Simulation summary

formula  space group  functional  result
monoclinic In<sub>4</sub>NP<sub>2</sub>As  Pm, No. 6  DFT (PBEsol)  lowest optical phonon at the zone centre (negative if imaginary) 42.35 cm⁻¹
tetragonal YPt<sub>2</sub>Ag  I4/mmm, No. 139  PET-OMAD-S (machine-learned potential)  shear modulus (Hill average) 56.31 GPa; Young's modulus (Hill average) 149.6 GPa; elastic constant C11 191.3 GPa; elastic constant C12 106.8 GPa; elastic constant C13 126.5 GPa; elastic constant C33 215.4 GPa